First-principles data

| Compound | System | Functional | Remark | Result |
|---|---|---|---|---|
| CH$_{3}$CH(CH$_{3}$)NCHCHNC(CH$_{2}$)CH$_{3}$ adsorbed on CoAl(110) exposing both Al and Co atoms | - | detailed balance with unit sticking on RPBE//rev-vdW-DF2 | the same calculation in rev-vdW-DF2 missed its lab check on binding energies | log10(k$_{d}$/s⁻¹) for desorption at 200 °C 6.4; log10(k$_{d}$/s⁻¹) for desorption at 300 °C 9.0; log10(k$_{d}$/s⁻¹) for desorption at 400 °C 10.8 |
| amorphous oxide of Ga and Zn in the atomic ratio 1:1 | Ga atom (bonded to 4 O at 1.80 to 1.90 Å), quenched sample no. 1, free of defects | LAK on r2SCAN geometries | such values missed their lab check; a learned potential made the glass | ⁷¹Ga quadrupolar coupling constant C_Q 14.4 MHz |
| clean Mo(110) | reaction Mo(PhEt)2 → C16H19Mo* + H* (by C-H scission; Mo(PhEt)2 = bis(ethylbenzene)molybdenum) at a full inhibitor layer of bis(dimethylamino)dimethylsilane (bound by SiMe2(NMe2)2 → SiC6H17N2* + ½ H2; 2.0 per nm²), 10 Pa gas pressure, 1.54 nm² cell | transition-state theory on r2SCAN+rVV10 | not checked against measurements; a structure isn't fully relaxed; the inhibitors move aside, over an unknown barrier; with estimated vibrations | log10 γ (γ = reaction probability per collision) at 250 °C -9.4 |
| gas-phase dissociative electron attachment e⁻ + GeMeF2 → GeMeF + F⁻ | - | r2SCAN-D4//ωB97X-D3(BJ) | not checked against measurements | thermodynamic energy threshold E$_{thr}$ at 0 K 0.78 eV |